First-principles data

r²SCAN predicts that the calcium tungsten indium arsenide Ca3WInAs5 (Cm) has a mean atomic volume of 25 Å³ per atom. LAK predicts that the lithium calcium phosphide LiCaP (P63/mmc) has a mean atomic volume of 19 Å³ per atom. r²SCAN predicts that In2WO5 (P21/c) has a mean atomic volume of 14 Å³ per atom. r²SCAN gives Th3BaON4 (R3m) a mean atomic volume of 18 Å³ per atom. r2SCAN+rVV10 gives the gallium tin antimonide GaSnSb (P63mc) a mean atomic volume of 31 Å³ per atom. r²SCAN gives the indium boride In3B4 (Pmmm) a mean atomic volume of 17 Å³ per atom. r²SCAN gives the Sc-Mn-Ni compound Sc6MnNi (Imm2) (NM calculation) a mean atomic volume of 20 Å³ per atom. r2SCAN+rVV10 gives Ni2SbTe6 (C2/m) (NM calculation) a mean atomic volume of 26 Å³ per atom.